Compound	Symmetry	Method	Intrinsic carrier density at 900 K [per cm³]
Sb2OSe2	C2/m	HSE06+SOC	7.9e+16